hybrid DFT (HSE06) run on rhombohedral ZrSrN₂ (space group R3̄m), neutral strontium monovacancy, 52-atom simulation cell, with respect to the elemental phases (remark: doubtful: it includes the strain energy of another functional's geometry) finished: formation energy = 5.04 eV
PET-OMat-S (machine-learned potential) run on tetragonal La₂PAs (space group P4/mmm), neutral arsenic monovacancy, 32-atom simulation cell, with respect to the elemental phases finished: formation energy = 2.71 eV
hybrid DFT (HSE06) run on orthorhombic Ti₂HfN₄ (space group Cmcm), neutral helium at an interstitial site, 42-atom simulation cell, with respect to the elemental phases (remark: doubtful: it includes the strain energy of another functional's geometry) finished: formation energy = 3.68 eV
DFT (LDA) run on CsC2O2 (space group C2/m), neutral H interstitial, 40-atom cell, from the pure elements (remark: doubtful: it includes the strain energy of another functional's geometry) finished: formation energy = 1.28 eV
MACE-MPA-0 (machine-learned potential) run on trigonal AlAuNiHf (space group P3̄m1), neutral hafnium monovacancy, 32-atom simulation cell, with respect to the elemental phases finished: formation energy = 3.24 eV
PBEsol+D3(BJ) run on triclinic Cs₂H₂SSe (space group P1), neutral hydrogen monovacancy (next to 1 S), 36-atom simulation cell, with respect to the elemental phases (remark: doubtful: it includes the strain energy of another functional's geometry) finished: formation energy = 1.45 eV
DFT (r2SCAN) run on trigonal Al₂Ni₃PdZr₂ (space group P3m1), neutral nickel on the aluminum site (next to 6 Ni), 32-atom simulation cell, with respect to the elemental phases finished: formation energy = 1.56 eV
DFT-PBEsol run on tetragonal CoIrRu (space group I4mm), neutral cobalt monovacancy, 27-atom simulation cell, with respect to the elemental phases finished: formation energy = 2.19 eV
DFT (r2SCAN) run on Ba2Pt3Ga (space group Pmm2), neutral Ba interstitial, 24-atom cell, from the pure elements finished: formation energy = 1.76 eV
r2SCAN-L run on tetragonal Pd₉WMg₂ (space group P4/mmm), neutral magnesium monovacancy, 48-atom simulation cell, with respect to the elemental phases (remark: doubtful: it includes the strain energy of another functional's geometry) finished: formation energy = 2.99 eV
r2SCAN+SOC run on tetragonal InSrBa₂O (space group P4/mmm), neutral barium monovacancy, 40-atom simulation cell, with respect to the elemental phases finished: formation energy = 1.54 eV
SevenNet-0 (machine-learned potential) run on orthorhombic Ti₃NTe (space group Cmcm), neutral hydrogen at an interstitial site, 30-atom simulation cell, with respect to the elemental phases finished: formation energy = -0.23 eV
r2SCAN+SOC run on MgPd7Sb2As2 (space group C2/m), neutral Pd vacancy (12-fold site), 48-atom cell, from the pure elements (remark: doubtful: it includes the strain energy of another functional's geometry) finished: formation energy = 1.55 eV
PET-OMat-S (machine-learned potential) run on monoclinic In₂AgAu₆Sb (space group Cm), neutral gold monovacancy (next to 1 Ag, 5 Au, 3 In and 1 Sb), 30-atom simulation cell, with respect to the elemental phases finished: formation energy = 0.45 eV
DFT-PBEsol run on rhombohedral Zn₅CdMg₂O₈ (space group R3m), neutral cadmium self-interstitial, 48-atom simulation cell, with respect to the elemental phases finished: formation energy = 3.18 eV
hybrid DFT (HSE06) run on tetragonal PdRh₂Ti (space group P4/mmm), neutral titanium monovacancy, 32-atom simulation cell, with respect to the elemental phases (remark: doubtful: it includes the strain energy of another functional's geometry) finished: formation energy = 4.98 eV